Computed values

Ir(111)-(2×2)-O (θ = 1/4, fcc sites), surface Ir atom (bonded to 9 Ir, and to Al of the adsorbate; 1.3 Å below the adsorbate-free surface's top heavy atom) beside reacted AlEt3 (split into C4H10Al (on Ir and O) and C2H5 (on O)), areal coverage of 0.98 per square nanometer; PBEsol ΔSCF on r2SCAN+rVV10 geometries (remark: its lab check passed, but had no case like this; other products may be lower); E_B(Ir 4f7/2) (E_F = 0, calibrated to one experimental line): 60.42 eV; XPS chemical shift of Ir 4f7/2 from the substrate component: -0.39 eV